## third intermediate in the aqueous cleavage of the Si-O bond of SiF3-OGa(OH)2(H2O) (a cluster model of a silicate of Ga) by F⁻, 3 further explicit waters, etchant at 1 mol/L, associative path; at this point: adduct
B3LYP-D4/C-PCM results
Si-O distance (bond to the leaving group): 1.820 Å

## bare monoclinic HfO2(001), surface Hf atom (bonded to 6 O; 0.8 Å below the adsorbate-free surface's top heavy atom) beside intact adsorbed SiH4, coverage 0.95 per nm²
PBEsol ΔSCF on r2SCAN+rVV10 geometries results
remark: its lab check passed, but had no case like this; the surface is metastable, as it has a lower form; at best metastable, as a reacted form is lower; a bond of the surface opens; less sure for a transition metal in a compound
core-level Hf 4f7/2 binding-energy shift (relative to the substrate's own line): 0.13 eV

## gas-phase dissociative electron attachment e⁻ + NbF5(NMe3) → NbF4(NMe3)⁻ + F
B2GP-PLYP-D3(BJ)//ωB97X-D3(BJ) results
remark: not checked against measurements
thermochemical threshold energy at 0 K: 4.81 eV

## bare TiN(100), C atom (bonded to O and Ru, and to Ti of the surface; one of 2 alike) of intact adsorbed RuCpEt(CO)2, coverage 0.86 per nm²
r2SCAN+rVV10 results
bond length C-O: 1.23 Å
bond length C-Ru: 1.87 Å
bond length C-Ti (to the surface): 2.24 Å
height above the adsorbate-free surface's top heavy atom: 2.0 Å

## alpha-Al2O3 (No. 167), Mn_i, in the most stable geometry along its diffusion pathway
r2SCAN results
remark: a rival form or path lies close; the supercell may bias an open shell's anisotropy; not checked against measurements
lowest principal value of the elastic dipole (positive if it expands the crystal) (charge +1, Fermi level at the valence band top): 11.6 eV
middle principal value of the elastic dipole (positive if it expands the crystal) (charge +1, Fermi level at the valence band top): 11.6 eV
highest principal value of the elastic dipole (positive if it expands the crystal) (charge +1, Fermi level at the valence band top): 24.9 eV

## Ga7AlAs8 (F-43m), Br on As's site, an ordered alloy, on the 16e site with 4 Ga neighbours at a mean 2.46 Å, with the pure elements as reservoirs
HSE06 results
remark: not checked against measurements
formation energy with Fermi level in mid gap: 1.13 eV
most stable charge with Fermi level in mid gap: 2 e
formation energy with Fermi level at valence band top (charge +2): -0.35 eV
formation energy with Fermi level at valence band top (charge +1): 1.01 eV

## α-quartz GeO2, V_Ge, spin-polarized, total moment 0 μB at charge state 0 and 1 μB at charge state -1, not the lowest-energy structure but a metastable one at charge state 0
HSE06 results
remark: a lower electronic state was found; it has rearranged away from the named sites; one charge is never the lowest (negative U); such values missed their lab check
relaxation energy (charge 0, from the geometry of charge -1): 3.85 eV

## amorphous oxide of In and Zn in the atomic ratio 1:1, Zn atom (bonded to 4 O; 3.83 Å from the defect) at interstitial H (charge +1; as a hydroxyl; nearest metals In at 2.6 Å, In at 2.6 Å, In at 2.8 Å, Zn at 2.9 Å and Zn at 3.1 Å)
LAK on r2SCAN geometries results
remark: such values missed their lab check; a learned potential made the glass
quadrupole coupling C_Q of ⁶⁷Zn: 34.7 MHz

## an O vacancy near the interface of orthorhombic Hf0.5Zr0.5O2(100) on amorphous Al2O3, 0.1 Å into the amorphous Al2O3 from interface 2, at a site bonded to 2 Al + 1 Hf + 1 Zr
HSE06 results
remark: one site in one model; a lower structure may be missing; this method missed its lab check
transition level above valence band of orthorhombic Hf0.5Zr0.5O2 (+2/0): 4.23 eV
transition level below conduction band of orthorhombic Hf0.5Zr0.5O2 (+2/0): 1.33 eV
transition level above valence band of amorphous Al2O3 (+2/0): 3.76 eV
transition level below conduction band of amorphous Al2O3 (+2/0): 1.68 eV

## aqueous-phase scission of the germanium–silicon bond in GeH2(SiH3)-SiH3 (a molecular model for SiGe) by the OH⁻ ion, 4 additional explicit water molecules, 1 M etchant, direct pathway without adduct formation
LC-ωPBE-D3(BJ)/SMD//B3LYP-D4 results
remark: this method missed its lab check; the change with temperature is unreliable; ωB97M-V's barriers for Ge and SiGe are far above those from measured etch rates
log10 of the Eyring rate per bond in s⁻¹ (80 °C, 1 mol/L of etchant): -7.8

## WSi2 (No. 139), diffusion of interstitial H, at the highest-energy saddle point for 3D diffusion, H coordinated by 2 Si
r2SCAN results
shortest H-Si distance: 1.56 Å
distance of H from the nearest ideal Si site: 1.31 Å
length of H's hop: 3.09 Å

## Si-O bond breaking by F⁻(aq) in SiO2 modeled as a Si(OH)2F-OSi(OH)3 cluster, extra explicit waters: 2, etchant: 1 M, mechanism: associative
r2SCAN-D4/SMD//B3LYP-D4 results
remark: this method missed its lab check; the change with temperature is unreliable
log10 of the Eyring rate per bond in s⁻¹ (80 °C, 1 mol/L of etchant): 4.1

## zinc-blende GaP (F-43m), Re on Ga's site, charge 0, atom: Ga with 4 P at 2.36 to 2.38 Å, 3.9 Å from the defect
PBEsol ΔSCF on r2SCAN geometries results
remark: such values missed their lab check, which had only other elements; one k-point can split like atoms by about 0.3 eV
core-level Ga 2p binding-energy shift (relative to the perfect crystal): -0.13 eV

## RuO2 (P42/mnm), (001) surface, rutile-type structure, 15.5 Å slab, relaxed in the 1×1 cell, cut between atomic planes 1.55 Å apart, with Ru and O outermost on both sides, for the Ru atom 1.36 Å below the outermost atom
r2SCAN results
outward displacement from the bulk site: 0.11 Å
lateral displacement from the bulk site: 0.00 Å
Bader charge: 1.85 e
shortest Ru-O distance: 1.912 Å

## interstitial Al inside the layer in free-standing monolayer 2H-WS2
r2SCAN+rVV10 results
remark: the same atoms are lower as another defect; such values missed their lab check
transition level above valence band (0/-1): 1.41 eV
transition level below conduction band (0/-1): 0.56 eV
transition level relative to the vacuum level (0/-1): -4.54 eV

## c-Si, Si_i, spin-polarized, total moment 1 μB at charge state +1 and 0 μB at charge state 0, not the lowest-energy structure but a metastable one at charge state +1
DD-r2SCAN results
remark: one charge is never the lowest (negative U)
transition level above valence band (+1/0): 0.39 eV
transition level below conduction band (+1/0): 0.76 eV